DFT-PBEsol gives AgPtMg₂Ba [Fmm2, orthorhombic] a DOS within ~0.4 eV of EF of 0.441 states/eV per atom.
DFT-PBEsol predicts that CoY₂MgC [P4/mmm, tetragonal] has a DOS within ~0.4 eV of EF of 0.605 states/eV per atom, a Hill-averaged shear modulus GH of 54.88 GPa, an isotropic Young's modulus in the Voigt–Reuss–Hill (VRH) scheme of 138.6 GPa, an elastic stiffness coefficient c11 of 191.7 GPa, an elastic stiffness coefficient c12 of 20.56 GPa and an elastic stiffness coefficient c13 of 47.81 GPa.
DFT-HSE06 predicts that Ti₃LaBa₂O₉ [P2/m, monoclinic] has a DOS within ~0.4 eV of EF of 0.197 states/eV per atom.
optB88-vdW predicts that Mg at the Ca position (MgCa) in Al₃PtCa₂ [R3̄m, rhombohedral] (25% Mg-doped) has a DOS within ~0.4 eV of EF of 0.428 states/eV per atom.
AM05 predicts that a neutral missing Mn atom (VMn) in MnTa₃ [Pm3̄n, cubic] (32-site supercell) has a DOS within ~0.4 eV of EF of 1.028 states/eV per atom.
WC gives Ti₅Si₂N₃ [Immm, orthorhombic] a DOS within ~0.4 eV of EF of 0.648 states/eV per atom.
BLYP predicts that Al₃Pd₂La [P6/mmm, hexagonal] has a DOS within ~0.4 eV of EF of 0.474 states/eV per atom.
DFT-r2SCAN predicts that Ni₂IrHfGe₂ [P4mm, tetragonal] has a DOS within ~0.4 eV of EF of 0.701 states/eV per atom.
DFT-r2SCAN gives AlB2-type YB2 [P6/mmm] a DOS within ~0.4 eV of EF of 0.292 states/eV per atom.
DFT-PBEsol predicts that Ga at the Zn position (GaZn) in Zn₂Pt₃La₂ [P2₁/m, monoclinic] (1/8 substitution) has a DOS within ~0.4 eV of EF of 0.528 states/eV per atom.
MS-B86bl predicts that Au₁₁AgNb₄ [Cm, monoclinic] (far configuration) has a DOS within ~0.4 eV of EF of 0.542 states/eV per atom.
DFT-r2SCAN gives Cd at the Ag position (CdAg) in SnAg₃ [Pm3̄m, cubic] (1/24 substitution) a DOS within ~0.4 eV of EF of 0.286 states/eV per atom.